Compound & Symmetry & Theory & Result \\
\hline
RbBa2Cr2Cl11 & I4/mmm & r2SCAN+U+rVV10 & formation energy -2.10 eV/atom \\
HfTaGa & Ima2 & DFT-r2SCAN & nearest neighbours (Ga–Ga) 2.58 Å; nearest neighbours (Ta–Ga) 2.74 Å; nearest neighbours (Hf–Ga) 2.76 Å \\
SnK3Se3 & P2_1/c & r2SCAN+rVV10 & mean Bader charge (K) 0.81 e; mean Bader charge (Sn) 0.93 e; mean Bader charge (Se) -1.12 e \\
Mg4La3Ge4 & Immm & DFT-r2SCAN & net magnetic moment 0.06 μB/atom \\